Simulation summary

We ran r²SCAN with spin–orbit coupling on LaNi4Rh (Cmmm) and found that its orbital moment per La atom (M ∥ c) is -0.007 μB, its orbital moment per Rh atom (M ∥ c) is 0.032 μB, its orbital moment of La for a-axis magnetisation is -0.007 μB and its orbital moment of Rh for a-axis magnetisation is 0.032 μB.
We ran r²SCAN with spin–orbit coupling on CoPt₅ intermetallic (No. 123) and found that its orbital moment per Co atom (M ∥ c) is 0.081 μB and its orbital moment of Co for a-axis magnetisation is 0.048 μB.
When manganese platinum gold antimonide (Mn₂PtAuSb₂) (No. 160) is calculated with r²SCAN with spin–orbit coupling, the orbital moment per Au atom (M ∥ c) is 0.023 μB and the orbital moment of Au for a-axis magnetisation is 0.023 μB.
We ran r²SCAN with spin–orbit coupling on TiFe₁₄Ga intermetallic (No. 65) and found that its Ti orbital moment for magnetization along the b axis is -0.017 μB and its orbital moment per Ti atom (M ∥ c) is -0.017 μB.